DFT results

Within DD-PBE0 on HSE06 geometries, As on O's site in monoclinic ZrO2 (space group P21/c) (charge 0, spin 1/2, on the O site with 3 Zr at a mean 2.09 Å, about C1 symmetry) (remark: this charge is never the stable one) is found to have a net spin on all the As atoms of 0.56 electrons, a net spin on all the O atoms of 0.32 electrons and a net spin on all the Zr atoms of 0.13 electrons.
an Sn atom dissolved interstitially in amorphous Ta₅₀C₂₅N₂₅ (relaxed from the largest voids, mean over sites) was studied in DFT-r2SCAN (remark: this method missed its lab check; a learned potential made the glass; other atoms move most in some hops; a lower path may be missing; the glass settled further at some sites; single hops understate the barrier to diffusion), where its barrier of the easiest single hop equals 1.96 eV and its solution energy at the easiest hop's saddle (against bulk Sn) equals 4.17 eV.
Within DFT-HSE06, a Mn-for-Ga substitution (Mn_Ga) in InGaZnO₄ (space group P2/m, #10) (Ga and Zn ordered in rows, charge +2, spin 1, about Cs symmetry, nucleus: Mn with 5 O at 1.67 to 2.09 Å, part of the defect and with the most spin) (remark: not checked against measurements) is found to have a quadrupole coupling eQVzz/h of ⁵⁵Mn of -53.2 MHz and a field-gradient asymmetry η of 0.29.
Interstitial Ge (Geᵢ) in c-Si (charge 0, atom: Ge with 7 Si at 2.37 to 2.91 Å, part of the defect) was studied in r2SCAN ΔSCF (remark: such values missed their lab check; one k-point can split like atoms by about 0.3 eV), where its core-level Ge 2p binding-energy shift (relative to Ge on Si's site at charge 0) equals 0.00 eV, its initial-state part of the Ge 2p shift (relative to Ge on Si's site at charge 0) equals 0.17 eV and its final-state (screening) part of the Ge 2p shift (relative to Ge on Si's site at charge 0) equals -0.17 eV.